DFT results

DFT-r2SCAN gives an O atom (bonded to 2 In and 2 Ga at 2.00 to 2.21 Å) in amorphous oxide of In and Ga in the atomic ratio 1:1 (pristine structure from quench run 2) (remark: such values missed their lab check; a learned potential made the glass; the sign means little, as η is near 1) a ¹⁷O quadrupolar coupling constant C_Q of 2.45 MHz and an EFG asymmetry parameter η of 0.98.
scalar-relativistic r²SCAN gives the V–Ag pair (neutral atoms, isolated) (lowest-energy electronic solution found, vs. two non-interacting atoms) (remark: not checked against measurements) a pair interaction energy at an interatomic distance of 0.25 Å of 11028.8 eV, a pair interaction energy at an interatomic distance of 0.3 Å of 7167.3 eV, a pair interaction energy at an interatomic distance of 0.35 Å of 4815.6 eV, a pair interaction energy at an interatomic distance of 0.4 Å of 3365.2 eV, a pair interaction energy at an interatomic distance of 0.45 Å of 2421.2 eV and a pair interaction energy at an interatomic distance of 0.5 Å of 1789.6 eV.
RPBE-D3//r²SCAN+rVV10 predicts that InMe3 adsorbed on amorphous Al2O3 with 7.2 OH per nm² (adsorbed as the whole molecule, 0.90 per square nanometre) (remark: not checked against measurements; one small patch, and a learned potential made the glass; the surface is metastable, as it has a lower form; at best metastable, as a reacted form is lower in r2SCAN+rVV10; a bond of the surface opens) has an adsorption energy (negative if bound) of -1.07 eV.
DFT-PBEsol gives a 2-atom Mo cluster on Rh(111) (lowest flat-lying form) a shortest Mo-Mo distance in the cluster of 2.25 Å, a shortest adsorbate–Rh(surface) distance of 2.34 Å, a net Bader charge of the cluster of 0.97 e, a μ_spin(cluster), Hirshfeld of 0.0 μ_B and a cluster–support adhesion energy, E_adh (gas-phase cluster fixed in the adsorbed geometry as reference, positive for binding) of 7.72 eV.
r²SCAN+SOC predicts that LaRu2P2 (space group I4/mmm, #139) (relaxed using the r2SCAN functional) has a ρ₀λ product along a (constant mean free path approximation) of 18.3 ×10⁻¹⁶ Ω m², a (ρ₀λ)_c, constant mean free path of 9.20 ×10⁻¹⁶ Ω m² and a resistivity times electron mean free path (same λ for all states, from the directional mean of the conductivity) of 13.8 ×10⁻¹⁶ Ω m².
transition-state theory on optB88-vdW//r²SCAN+rVV10 gives the reaction C3H9OSi* + H* → C3H10OSi at a full inhibitor layer of hexamethyldisilazane (bound by SiMe3(NHSiMe3) + H* → SiC3H9* + SiC3H11N; 2.8 per nm²) on amorphous SiO2 surface bearing 4.1 OH groups per nm² (in-plane cell area 1.45 nm²) (remark: r2SCAN+rVV10 missed its lab check on layers' densities and losses; one patch of a glass that a learned potential made; the slab has a lower form; with estimated vibrations) a kB T² d ln k_des/dT for the gaseous product at 250 °C of 0.73 eV and a log10 of the desorption rate constant of the gaseous product in s⁻¹ at 250 °C of 10.4.
ωB97M-V//ωB97X-D3(BJ) gives the gas-phase oxidative addition RhCl(CO) + SiH2Cl2 → RhH(SiHCl2)Cl(CO) (remark: this method missed its lab check on transition metals' reaction enthalpies) an enthalpy of reaction at 298 K of -170.7 kJ mol⁻¹, a ΔG of reaction at 100 °C and 1 bar of -110.5 kJ mol⁻¹, a ΔG of reaction at 200 °C and 1 bar of -94.0 kJ mol⁻¹, a ΔG of reaction at 300 °C and 1 bar of -77.6 kJ mol⁻¹ and a ΔG of reaction at 400 °C and 1 bar of -61.2 kJ mol⁻¹.
r²SCAN+rVV10 predicts that zinc blende AlN doped with 16.7% Dy on the cation sites (fully relaxed Al40Dy8N48 supercell, one special quasi-random structure) has an average Bader charge per Al atom of 2.48 e, an average Bader charge per Dy atom of 1.85 e and an average Bader charge per N atom of -2.38 e.